Calculated properties

Pb<sub>2</sub>CaAsBr<sub>2</sub>Cl (No. 123), fixed Pb<sub>2</sub>CaSbBr<sub>2</sub>Cl cell by HSE06 => density of states within about 0.2 eV of the Fermi energy 0.052 states/eV per atom
Sn<sub>2</sub>InN (tin indium nitride) (No. 160) by HSE06 => density of states within about 0.2 eV of the Fermi energy 0.317 states/eV per atom, mean magnitude of the group velocity on the Fermi surface 9.251 10⁵ m/s
Ag<sub>3</sub>Te<sub>2</sub> (silver telluride) (No. 164) by GGA-PBEsol => density of states within about 0.2 eV of the Fermi energy 0.389 states/eV per atom, G<sub>Hill</sub> 13.07 GPa, Young's modulus E in the Hill approximation 36.83 GPa, C<sub>11</sub> 77.76 GPa, C<sub>12</sub> 62.52 GPa, C<sub>13</sub> 58.13 GPa
Ti-Pd-Au-In compound TiPdAuIn (No. 216) by r²SCAN => density of states within about 0.2 eV of the Fermi energy 0.566 states/eV per atom, mean magnitude of the group velocity on the Fermi surface 4.442 10⁵ m/s, direction-averaged Drude plasma frequency 4.318 eV, direction-averaged resistivity scaling figure of merit (ρ<sub>0λ</sub>) 12.95 10⁻¹⁶ Ω m²
In4BAs5 (R3m) by rMS-RPBEl => density of states within about 0.2 eV of the Fermi energy 0.043 states/eV per atom
Sc<sub>3</sub>IrGa<sub>2</sub>AlGe<sub>2</sub> (No. 38) by HSE06 => density of states within about 0.2 eV of the Fermi energy 0.214 states/eV per atom
MgHf<sub>3</sub>N<sub>4</sub> (magnesium hafnium nitride) (No. 221), shear strain of +3.6% between the [001] and [110] directions by LAK => density of states within about 0.2 eV of the Fermi energy 0.142 states/eV per atom, ΔE vs. the undeformed cell 8.104 meV per atom, σ<sub>shear</sub> 6.384 GPa
L12 PtNi<sub>3</sub> (No. 221) by SCAN => density of states within about 0.2 eV of the Fermi energy 1.180 states/eV per atom, mean magnitude of the group velocity on the Fermi surface 2.932 10⁵ m/s, electron spin polarization in an energy window around E<sub>F</sub> -73.07 %, maximum site-projected spin moment 0.903 μB
BaCo<sub>2</sub>Sb<sub>2</sub> (barium cobalt antimonide) (No. 139) by TM => density of states within about 0.2 eV of the Fermi energy 0.556 states/eV per atom, electron spin polarization in an energy window around E<sub>F</sub> 7.55 %, maximum site-projected spin moment 0.914 μB
CdGaBiTe (R3m), on the lattice of CdAlBiTe by r²SCAN => density of states within about 0.2 eV of the Fermi energy 0.033 states/eV per atom
Ni<sub>2</sub>InSb (nickel indium antimonide) (No. 187) by WC => density of states within about 0.2 eV of the Fermi energy 0.554 states/eV per atom, mean magnitude of the group velocity on the Fermi surface 6.199 10⁵ m/s
YPd2Al (P63/mmc) by OFR2 => density of states within about 0.2 eV of the Fermi energy 0.568 states/eV per atom